Calculated properties

Within PBEsol, H/Ir(110) (single adatom) is found to have a distance to the nearest Ir atom (at the easiest hop's saddle) of 1.63 Å, a height above the clean surface's outermost atom (at the easiest hop's saddle) of 1.37 Å, a Bader charge (at the easiest hop's saddle) of -0.08 e and a magnitude of its Hirshfeld spin moment (at the easiest hop's saddle) of 0.00 μB.